## α-cristobalite SiO2(101) with 4.9 single silanols per nm², B atom (in B2H5; bonded to 3 H and B, and to O of the surface) of the adsorbed product of the step O-H* + B2H6 → O-B2H5* + H2, coverage 0.61 per nm²
r²SCAN ΔSCF on r²SCAN+rVV10 geometries results
remark: not checked against measurements; the product may have lower forms
core-level B 1s binding-energy shift (relative to B bonded to 4 H and B in gaseous B2H6): 0.84 eV
initial-state part of the B 1s shift (relative to B bonded to 4 H and B in gaseous B2H6): 1.65 eV
final-state (screening) part of the B 1s shift (relative to B bonded to 4 H and B in gaseous B2H6): -0.81 eV

## h-BN (space group P63/mmc), N monovacancy, at the measured lattice, charge -1, atom: B with 3 N at 1.43 to 1.45 Å, 2.9 Å from the defect
HSE06 ΔSCF on r²SCAN geometries results
remark: such values missed their lab check, which had only other elements
core-level B 1s binding-energy shift (relative to the perfect crystal): -1.79 eV

## 4H-SiC, B interstitial defect, 4H polytype, charge +3, atom: B with 4 C at 1.74 Å and 6 Si at 2.30 to 2.31 Å, part of the defect
HSE06 ΔSCF on r²SCAN geometries results
remark: such values missed their lab check, which had only other elements
core-level B 1s binding-energy shift (relative to B on Si's site at charge -1): 4.94 eV